DFT results

HfSiO₄ (amorphous), one H2 molecule, static, min.-energy site, 1 cell, d(center–nearest atom) = 2.73 Å in pristine glass, min. contact d(H···O) = 2.54 Å by r2SCAN+rVV10 (remark: a learned potential made the glass) → harmonic wavenumber of the guest with the glass held still (highest mode) 4270 cm-1, harmonic wavenumber of the guest with the glass held still (2nd highest mode) 510 cm-1, harmonic wavenumber of the guest with the glass held still (3rd highest mode) 280 cm-1, harmonic wavenumber of the guest with the glass held still (4th highest mode) 250 cm-1, harmonic wavenumber of the guest with the glass held still (5th highest mode) 210 cm-1
amorphous In-Ga-Zn oxide (In:Ga:Zn = 5:1:6), Zn atom (bonded to 4 O; 3.16 Å from the defect) at an O vacancy holding one H (charge -1; as H on metal; the missing O was bonded to 2 In and 2 Zn; nearest metals Zn at 2.0 Å, Zn at 2.1 Å, In at 2.1 Å, In at 2.3 Å and In at 3.7 Å) by HSE06 on r2SCAN geometries (remark: such values missed their lab check; a learned potential made the glass; metals trap two of the electrons, and in HSE06 such forms are almost never as stable as charge +1; includes a lasting rearrangement of the glass) → quadrupole coupling C_Q of ⁶⁷Zn 13.6 MHz
uncovered TiN(100) compared with amorphous Al₂O₃ having an OH density of 7.2 nm⁻², initial uptake of tricarbonyl(cycloheptatriene)molybdenum after the inhibitor acetic acid (100 Pa; a full layer wherever it stays), at 10 Pa precursor by transition-state theory on r2SCAN+rVV10 (no better than guessing on published processes) (remark: this method missed its lab check on sticking probabilities; first steps on ideal surfaces, not a film's selectivity; one patch of a glass that a learned potential made; the slab has a lower form; this approach missed its lab check on selectivity; uptake on Al2O3 is rough; uptake on TiN(100) may be too low) → log10 of the uptake rate on TiN(100) over that on Al2O3 (150 °C) -30.4, log10 of the uptake rate on TiN(100) over that on Al2O3 (250 °C) -25.1, log10 of the uptake rate on TiN(100) over that on Al2O3 (350 °C) -21.4
Cu₄MgY in F-43m, cell and coordinates from the r²SCAN meta-GGA by r2SCAN + Boltzmann transport with a constant mean free path (remark: this method missed its lab check) → apparent carrier density from the size of the mean Hall coefficient at 295 K 8.07 ×10²² cm⁻³, Hall mobility at 295 K per nm of mean free path 0.587 cm²/(V s)
aqueous Si-O scission with NH₃ as the etching species (Si(OSiH₃)₃-OH cluster for SiO₂), 3 additional explicit water molecules, 1 M etchant, associative mechanism by ωB97M-V/SMD//B3LYP-D4 (remark: this method missed its lab check) → electronic energy of the third intermediate relative to the separated reactants (adduct) -15.6 kJ/mol, electronic energy of the fourth transition state relative to the separated reactants (Si-O breaks) -7.2 kJ/mol
neutral Te atom interacting with a neutral Pt atom in vacuum, lowest-energy electronic solution found, vs. two non-interacting atoms by scalar-relativistic r2SCAN (remark: not checked against measurements; lacks spin-orbit coupling, which matters here) → interaction energy (1.2 Å apart) 134.3 eV, interaction energy (1.3 Å apart) 85.26 eV, interaction energy (1.4 Å apart) 52.92 eV, interaction energy (1.5 Å apart) 32.02 eV, interaction energy (1.6 Å apart) 18.46 eV, interaction energy (1.8 Å apart) 4.000 eV
gaseous COBr2, name: carbonyl bromide by PBE0-D3(BJ)//ωB97X-D3(BJ) (remark: not checked against measurements) → adiabatic ionization energy (the cation is in loosely held pieces) 10.63 eV, vertical electron affinity 0.25 eV, adiabatic electron affinity 1.85 eV, anion vertical detachment energy 3.79 eV
gas-phase reaction NbF5(NHMe2) → NbF5 + HNMe2 by PBE0-D3(BJ) → Nb-N distance to the leaving ligand in the reactant 2.340 Å, total Wiberg-Mayer bond order to the leaving ligand 0.34, relaxed force constant of the bond that breaks 113 N/m, Bader charge on the leaving ligand in the reactant 0.16 e, electronic dissociation energy to unrelaxed fragments 175 kJ/mol
wurtzite Ga₀.₇₅Sc₀.₂₅N doped with 16.7% La on the cation sites, zero pressure, single Ga₂₈Sc₁₂La₈N₄₈ SQS realization, lowest switching path found with all atoms free to move independently, 48 f.u. by r2SCAN+rVV10 → volume per cation site (at the transition state) 27.35 Å³, c/a ratio (at the transition state) 1.579, calculated band gap (at the transition state) 1.83 eV
Al₂Cu in I4/mcm, (101) slab, outer planes as cut: Al/Al/Cu/Al at depths of 0.0/1.2/1.5/1.9 Å, axes: 6.0 × 6.0 × 4.9 Å by rev-vdW-DF2 (remark: not checked against measurements) → surface energy (at mid-range chemical potentials) 1.17 J/m2, surface energy (Al-poor limit) 1.19 J/m2, surface energy (Al-rich limit) 1.16 J/m2
the reaction Co(acac)2(g) + 2 SiH3CH3(g) → CoSi2(s) + 4 C2H2(g) + 4 CO(g) + 9 H2(g), acac: acetylacetonate by optB88-vdW//rev-vdW-DF2 (remark: this method missed its lab check, putting depositions too far uphill) → electronic reaction energy 15.33 eV, reaction free energy with each gas at 1 bar (200 °C) 4.26 eV, reaction free energy with each gas at 1 bar (300 °C) 2.36 eV, reaction free energy with each gas at 1 bar (400 °C) 0.43 eV
V_O-2H complex in a-InGaO with In:Ga = 2:1 by HSE06 (remark: a learned potential made the glass; not checked against measurements; the RPA puts such levels lower in energy) → standard deviation over sites of the transition level (+2/0) 0.16 eV, standard deviation over sites of the transition level (+2/0, after any downhill hop at each charge) 0.19 eV